With PBEsol, we obtain for ordered Cd0.5Hg0.5S0.25Te0.75 in R3m, no. 160 a heat of formation of -0.25 eV atom⁻¹.

Calculations on PdNO2F6 in Cmmm with SevenNet-0 (machine-learned potential) (remark: doubtful: it includes the strain energy of another functional's geometry) yield a heat of formation of -0.83 eV atom⁻¹.